Computed values

dissociation of adsorbed CH3C(CH)O into adsorbed CH3C(C)O and H on Mo(110) by harmonic transition-state theory on optB88-vdW//rev-vdW-DF2 (remark: the same calculation in rev-vdW-DF2 missed its lab check on barriers) -> log₁₀ of the forward rate constant k_f (s⁻¹) at 200 °C 6.4, log₁₀ of the forward rate constant k_f (s⁻¹) at 300 °C 7.6, log₁₀ of the forward rate constant k_f (s⁻¹) at 400 °C 8.5, log10 of the reverse rate constant in s⁻¹ at 300 °C, per site at unit coverages 4.1
Ru(cyclo[CCHCHCHCHCH])(chd)* dissociation on Ru(10-15) (forming Ru(chd)* + cyclo[CCHCHCHCHCH]*), chd: 1,3-cyclohexadiene by harmonic transition-state theory on rev-vdW-DF2 (remark: this method missed its lab check on barriers) -> log₁₀ of the forward rate constant k_f (s⁻¹) at 200 °C -2.5, log₁₀ of the forward rate constant k_f (s⁻¹) at 300 °C 0.2, log₁₀ of the forward rate constant k_f (s⁻¹) at 400 °C 2.1, log10 of the reverse rate constant in s⁻¹ at 300 °C, per site at unit coverages -2.1